First-principles data

Formula & Case & Theory & Remark & Result \\
\hline
TiN(111) slab capped by a complete layer of NH in place of the next N plane & Ti atom (in C9H21O3Ti; bonded to 3 O, and to N of the surface) of the adsorbed product of the step N-H* + Ti(OiPr)4 → N-Ti(OiPr)3* + iPrOH, coverage 1.08 per nm² & r²SCAN on r²SCAN+rVV10 geometries & an idealized termination; the product may have lower forms & Ti Bader charge (ground state) 2.16 e; Q_Bader of Ti (final state, incl. core-hole charge) 1.83 e; core-hole-induced increase in the adsorbate's Bader electron count (overestimates CT) 1.15 \\
Ti(0001) (clean surface) & surface Ti atom (bonded to 9 Ti, and to S of the adsorbate; 0.2 Å above the adsorbate-free surface's top heavy atom; one of 2 alike) beside reacted EtSH (split into C2H5S (on Ti) and H (on Ti)), coverage 0.84 per nm² & r²SCAN on r²SCAN+rVV10 geometries & other products may be lower & Ti Bader charge (ground state) 0.31 e; Q_Bader of Ti (final state, incl. core-hole charge) -0.31 e \\
bare r-TiO2(110) (rutile phase) & surface Ti atom (bonded to 5 O, and to C of the adsorbate; 0.9 Å below the adsorbate-free surface's top heavy atom) beside the adsorbed product of the step AlMe3 → AlMe2* + Me*, coverage 0.87 per nm² & r²SCAN on r²SCAN+rVV10 geometries & the product may have lower forms; less sure, as electrons probably drifted into a level that the hole pulls down & Q_Bader of Ti (final state, incl. core-hole charge) 1.95 e \\
titanium interstitial in amorphous HfAl2O5 & charge +1, mean over cells' lowest sites & r²SCAN & a learned potential made the glass; charge or spin leaves the guest in some cells & net atomic charge of Ti from Bader analysis 1.71 e; net spin moment 2 μ_B \\